DFT results

Ba4Bi7Sb [P2/m] | PBEsol | mean interatomic distance between bismuth and its 6 nearest neighbouring atoms: 3.330 angstrom | mean interatomic distance between antimony and its 6 nearest neighbouring atoms: 3.300 angstrom
Bi2O7Te2 [No. 12] | HSE06 | mean interatomic distance between bismuth and its 6 nearest neighbouring atoms: 2.378 angstrom
Sc2BiSbSe6 [Cm] | r2SCAN+D3(BJ) | mean interatomic distance between bismuth and its 6 nearest neighbouring atoms: 2.941 angstrom | mean interatomic distance between antimony and its 6 nearest neighbouring atoms: 2.915 angstrom
BiK2S2SbSe2 [No. 8] | PBEsol | mean interatomic distance between bismuth and its 6 nearest neighbouring atoms: 2.884 angstrom | mean interatomic distance between antimony and its 6 nearest neighbouring atoms: 2.841 angstrom